Computed values

formula, case, functional, remark, result
hydroxylated bixbyite In2O3(111) (3.4 bridging OH per nm²) with adsorbed HfCl4, associative (non-dissociative) adsorption at 0.56 nm⁻², RPA@PBEsol//r2SCAN+rVV10, "not checked against measurements; at best metastable, as a reacted form is lower in r2SCAN+rVV10; a bond of the surface opens", "adsorption energy, defined as E(adsorbate/surface) − E(surface) − E(free adsorbate) -2.81 eV"
the gas-phase dissociative ionization e⁻ + LaCl3(AsH3) → LaCl2(AsH3)⁺ + Cl + 2 e⁻, -, ωB97M-V//ωB97X-D3(BJ), not checked against measurements, minimum energy thermochemically required for the reaction at 0 K 10.83 eV